Computed values

Cs2K7O3I3 (#65) by r²SCAN+rVV10 => ΔH_f -1.4 eV atom⁻¹
BaSrPt2P2 (#164) by r²SCAN+rVV10 => ΔH_f -1.2 eV atom⁻¹
Dy3AgGeS7 (#173) by DFT-r2SCAN => atomic volume 21 Å³ per atom
AgC4N3 (#2) by r²SCAN+D4 => energy per unit area required to peel a layer from the bulk 19.3 meV Å⁻²